{"compound": "CoMg5Cu3O9", "space_group": "P-1, no. 2", "method": "HSE06", "magnetization M [Bohr magnetons per atom]": 0.00}
{"compound": "Al4Ge3SiTe4", "space_group": "R-3m, no. 166", "method": "r2SCAN+rVV10", "magnetization M [Bohr magnetons per atom]": 0.00}